DFT results

We ran r2SCAN+rVV10 on the reaction CoCp(CO)2 → Co(C5H5)(CO)* + CO* (CoCp(CO)2 = dicarbonyl(cyclopentadienyl)cobalt) at a full inhibitor layer of acetylacetone (enol) (bound by Hacac → C5H7O2* + ½ H2; 2.7 per nm²) on clean (111) surface of copper (lateral cell area: 1.48 nm²) (remark: the inhibitors move aside, over an unknown barrier) and found that its Co–C distance between the reacting atoms in the transition state is 2.29 angstrom, its Co–Cu distance between the reacting atoms in the transition state is 2.57 angstrom and its C–Cu distance between the reacting atoms in the transition state is 1.99 angstrom.
When the reaction CoCp(CO)2 → Co(CO)2* + C5H5* (CoCp(CO)2 = dicarbonyl(cyclopentadienyl)cobalt) at a full inhibitor layer of acetylacetone (enol) (bound by Hacac → C5H7O2* + ½ H2; 2.7 per nm²) on bare Co(0001) (1.47 nm² cell) is calculated with r2SCAN+rVV10 (remark: an unconfirmed saddle; the inhibitors move aside, over an unknown barrier), the shortest of 6 reacting Co–C distances in the TS geometry is 2.82 angstrom, the largest of 6 reacting Co–C interatomic distances at the saddle point is 4.47 angstrom and the Co–Co distance at the reaction center in the transition-state structure is 2.60 angstrom.